formula; space group; system; functional; result
Cu2SrO2; I41/amd; point defect P_O, 1 in 20; DFT (PBEsol); ΔE_sub 3.73 eV
AuRbS2O8; P-1; -; r2SCAN50; "theoretical widest band gap in the vicinity of the Fermi level 7.056 eV; theoretical occupied-unoccupied gap 7.056 eV"